Simulation summary

We ran ωB97X-D3(BJ) on gaseous Ni(allyl)(hfac)⁻ (doublet, anion of: (allyl)(hexafluoroacetylacetonato)nickel) and found that its shortest Ni-C distance (center to ligand) is 1.978 Å, its longest Ni-C distance (center to ligand) is 2.003 Å, its Ni-O distance (center to ligand) is 1.874 Å, its O-Ni-O angle is 99 degrees, its smallest O-Ni-allyl angle is 130 degrees and its largest O-Ni-allyl angle is 131 degrees.

We ran ωB97X-D3(BJ) on gaseous Ni(vtms)(CO)3⁻ (doublet, rearranged, anion of: tricarbonyl(vinyltrimethylsilane)nickel) and found that its shortest Ni-C distance is 1.787 Å.